[r2SCAN] tetragonal CSi7 in P-4m2: density of states within about 0.4 eV of the Fermi level = 0.048 states/eV per atom
[AM05] tetragonal Co5Pd intermetallic in P4/mmm: density of states within about 0.4 eV of the Fermi level = 1.111 states/eV per atom, spin polarisation near the Fermi level = -64.86 %, largest spin moment on one atom = 1.752 μB
[r2SCAN] tetragonal HfRh6Sb (hafnium rhodium antimonide) in P4/mmm: density of states within about 0.4 eV of the Fermi level = 0.675 states/eV per atom
[PBEsol] trigonal Ca3Cu2Zn2Sb4 (calcium copper zinc antimonide) in P-3m1, Li_Zn, 1 of 6 replaced: density of states within about 0.4 eV of the Fermi level = 0.141 states/eV per atom
[rSCAN] C14 WBe2 in P6_3/mmc, neutral v_Be (site 2 of 2), 36-atom supercell: density of states within about 0.4 eV of the Fermi level = 0.252 states/eV per atom
[HSE06] monoclinic LaRhSn2 intermetallic in C2/m, Ba_La (14-fold site), 1 of 8 replaced: density of states within about 0.4 eV of the Fermi level = 0.377 states/eV per atom
[PBEsol] orthorhombic Ca2Rh4Sn3Sb (calcium rhodium tin antimonide) in C222, Ga_Sn (4-fold site), 1 of 9 replaced: density of states within about 0.4 eV of the Fermi level = 0.503 states/eV per atom
[HISS] SrSn4 in C2/c, Pb substituting for Sn (11-fold site), 1 in 24: density of states within about 0.4 eV of the Fermi level = 0.393 states/eV per atom